Simulation summary

Within r²SCAN, monoclinic Ta35WN18 (Cm) is found to have a formation energy of -1.01 eV per atom.
Within r2SCAN+rVV10, Ni3Pt2Ag2 (R-3m) is found to have a formation energy of 0.04 eV per atom.
Within r2SCAN+U+rVV10, andradite (Ca3Fe2Si3O12) is found to have a formation energy of -2.97 eV per atom. Experiment gives it a formation enthalpy of -5778.1 kJ/mol (andradite, 298.15 K).
Within r2SCAN+rVV10, tetragonal Ca10Bi4O3 (I4/mmm) is found to have a formation energy of -1.75 eV per atom.